Formula, Symmetry, Theory, Remark, Mixing enthalpy with respect to P3m1 Al₃AsSb₂ and P3m1 Al₃NSb₂ [meV atom⁻¹]
Al6AsNSb4, P3m1, DFT (PBE), doubtful: the cell and its end members may not have kept one structure, 24.51